{"formula": "trigonal GaInScN3", "sg": "No. 156", "case": "neutral Ga self-interstitial, 24-atom cell, from the pure elements", "xc": "PW91", "remark": "doubtful: it includes the strain energy of another functional's geometry", "formation energy [eV]": 5.09}
{"formula": "Ge3Si3N8", "sg": "R-3m", "case": "neutral Ge-on-Si antisite (4-fold site), 28-atom cell, from the pure elements", "xc": "DFT-PBE", "formation energy [eV]": 1.96}
{"formula": "C14 Cr2Hf", "case": "neutral Hf vacancy, 36-atom cell, Hf-rich", "xc": "DFT-PBEsol", "formation energy [eV]": 5.53}
{"formula": "orthorhombic W3MoS8", "sg": "No. 44", "case": "neutral S vacancy (site 2 of 4), 24-atom cell, from the pure elements", "xc": "MACE-MPA-0+D3(BJ) (machine-learned potential)", "formation energy [eV]": 3.48}
{"formula": "tetragonal dinickel boride (Ni2B)", "sg": "No. 140", "case": "neutral interstitial H, 24-atom cell, B-rich", "xc": "PET-MAD-S 1.6 (machine-learned potential)", "formation energy [eV]": 0.53}
{"formula": "Co2NiAl3", "sg": "P-3m1", "case": "neutral Ni vacancy, 36-atom cell, from the pure elements", "xc": "DFT-PBE", "formation energy [eV]": 1.27}
{"formula": "rhombohedral NbTaLi2O6", "sg": "No. 146", "case": "neutral Nb on the Ta site, 40-atom cell, from the pure elements", "xc": "DFT-PBE", "remark": "doubtful: it includes the strain energy of another functional's geometry", "formation energy [eV]": 0.33}
{"formula": "GaAl2B3N6", "sg": "Cm", "case": "neutral Ga-on-B antisite (site 1 of 3), 36-atom cell, from the pure elements", "xc": "SevenNet-0 (machine-learned potential)", "remark": "doubtful: it includes the strain energy of another functional's geometry", "formation energy [eV]": 2.92}
{"formula": "orthorhombic Ti2WHfO8", "sg": "No. 35", "case": "neutral Ti vacancy (site 2 of 2), 24-atom cell, from the pure elements", "xc": "DFT (LDA)", "remark": "doubtful: it includes the strain energy of another functional's geometry", "formation energy [eV]": 4.38}
{"formula": "HfZr3N4", "sg": "C2/m", "case": "neutral Hf vacancy, 32-atom cell, from the pure elements", "xc": "DFT (LDA)", "remark": "doubtful: it includes the strain energy of another functional's geometry", "formation energy [eV]": 3.61}
{"formula": "trigonal AgScGe", "sg": "No. 157", "case": "neutral Ag on the Ge site (next to 3 Ag and 6 Sc), 27-atom cell, from the pure elements", "xc": "rev-vdW-DF2", "remark": "doubtful: it includes the strain energy of another functional's geometry", "formation energy [eV]": 2.04}
{"formula": "trigonal MoNbN2", "sg": "No. 156", "case": "neutral Mo vacancy (site 2 of 2), 32-atom cell, from the pure elements", "xc": "AM05", "remark": "doubtful: it includes the strain energy of another functional's geometry", "formation energy [eV]": 1.33}